DFT results

1. Pt3PdGeSi3 [#6], As substitutional on Si (next to 1 Pd, 5 Pt and 2 Si), 1 of 12 replaced: DFT-PBE density of states within about 0.4 eV of the Fermi level 0.273 states/eV per atom